First-principles data

WC gives BaAu2O2 (I4_1/amd) an elastic tensor component C13 of 71.48 GPa, an elastic tensor component C33 of 187.6 GPa, an elastic tensor component C44 of 9.85 GPa, a Poisson's ratio (Voigt–Reuss–Hill average) of 0.390, a polycrystalline longitudinal sound velocity of 3.145 km/s and a polycrystalline transverse sound velocity of 1.334 km/s.

r²SCAN+SOC predicts that Ti3GaC (Pm-3m) has a DOS within ~0.2 eV of EF of 0.574 states/eV per atom.

HSE06 gives Ga2Al3BN6 (R3) a calculated minimum direct energy gap of 4.732 eV.

MS2 predicts that RhSn (P213) has a DOS within ~0.2 eV of EF of 0.265 states/eV per atom.

HSE06 gives SnZnSSe (P3m1) (+2% biaxial strain parallel to (0001)) a calculated minimum direct energy gap of 1.371 eV and a hole conductivity effective mass (directional harmonic mean) of 0.399 m_e.

PBEsol gives ordered Hf0.5Zr0.5Si2C3 (Cm) (+2% biaxial strain parallel to (001)) a hole conductivity effective mass (directional harmonic mean) of 0.969 m_e, an E(ε) − E(0) of 7.787 meV per atom and a mean in-plane stress σ∥ (positive = tensile) of 5.505 GPa.

rVV10 gives C5H6N2O4 (P-1) (at 3 GPa) (remark: doubtful) a me* of 2.61 m_e.

PBEsol predicts that MnNi2Ga3 (P4/mmm) (remark: not the ground state) has a volume per atom of 12.1 Å3/atom.